| crystal | symmetry | case | theory | mean nearest-neighbor separation [Å] | minimum first-shell distance around Mn [Å] | distance from Mn to its farthest first-shell neighbor [Å] |
|---|---|---|---|---|---|---|
| MnHg2Te3 | Cm | +1.5% shear strain between [010] and [001] | DFT-LDA | 2.690 | 2.610 | 2.665 |